Simulation summary

rhombohedral Y$_3$Ag$_3$HfTe$_8$ in R$\bar{3}$m
functional: r2SCAN+rVV10
distance to the next valence band: 0.00 eV

orthorhombic calcium indate (CaIn$_2$O$_4$) in Pnma
functional: r²SCAN
distance to the next valence band: 0.00 eV

SrPt4As6 in C2/c
functional: r²SCAN
distance to the next valence band: 0.25 eV

LiGaSi$_2$O$_6$ clinopyroxene in C2/c
functional: r²SCAN
distance to the next valence band: 0.07 eV